| compound | symmetry | functional | result |
|---|---|---|---|
| GaAlTiO₅ | #38 | DFT-r2SCAN | shear modulus 88 GPa; Young's modulus 229 GPa |
| La2Ga3AlN6 | P1 | DFT-PBEsol | formation energy -0.96 eV/atom |